Computed values

| Formula | Symmetry | Case | Method | Result | observed |
|---|---|---|---|---|---|
| In3Cu5O4 | C2 | - | GGA-PBEsol | unit-cell parameter a 5.879 Å; lattice constant b 7.457 Å; lattice parameter c 8.675 Å; mass density 6.381 g/cm³; average distance from each atom to its closest neighbor 1.940 Å; angle β between the conventional lattice vectors a and c 96.42 ° | - |
| PtV3B3 | Cmcm | - | GGA-PBE | unit-cell parameter a 3.162 Å; lattice constant b 8.264 Å; lattice parameter c 11.01 Å | - |
| Fe5Mn5B4Si2 | Cm | -1% biaxial strain in the (001) plane | GGA-PBEsol | unit-cell parameter a 7.684 Å; lattice constant b 10.02 Å; lattice parameter c 5.479 Å; mass density 7.213 g/cm³; average distance from each atom to its closest neighbor 2.083 Å; shortest Fe nearest-neighbour distance 2.099 Å | - |
| Co2Na2SeO6 | C2/m | - | PBE+U | unit-cell parameter a 5.263 Å; lattice constant b 8.950 Å; lattice parameter c 5.790 Å; angle β between the conventional lattice vectors a and c 108.7 ° | - |
| Nb2TaN3 | P-3m1 | - | r²SCAN | unit-cell parameter a 3.123 Å; lattice parameter c 7.622 Å; mass density 10.55 g/cm³; average distance from each atom to its closest neighbor 2.195 Å | - |
| Li2SbNbO6 | R-3 | -0.75% uniaxial strain along [0001] | GGA-PBEsol | unit-cell parameter a 5.163 Å; lattice parameter c 13.63 Å; mass density 5.139 g/cm³; average distance from each atom to its closest neighbor 1.971 Å; shortest Li nearest-neighbour distance 1.968 Å; maximum first-shell bond length around lithium 1.968 Å | - |
| europium digermanide | P6/mmm | +2% biaxial strain in the (0001) plane | LDA | unit-cell parameter a 4.367 Å; lattice parameter c 3.978 Å; mass density 7.512 g/cm³; average distance from each atom to its closest neighbor 2.751 Å; shortest Eu nearest-neighbour distance 3.211 Å; maximum first-shell bond length around europium 3.211 Å | unstrained EuGe2 (hexagonal, EuGe2 type, P-3m1): density = 6.67 g/cm³ (pycnometry) |
| Ge3Si2 | R3m | -0.8% biaxial strain in the (0001) plane | GGA-PBE | unit-cell parameter a 3.950 Å; lattice parameter c 48.88 Å; mass density 4.134 g/cm³; average distance from each atom to its closest neighbor 2.414 Å; shortest Ge nearest-neighbour distance 2.418 Å; maximum first-shell bond length around germanium 2.487 Å | - |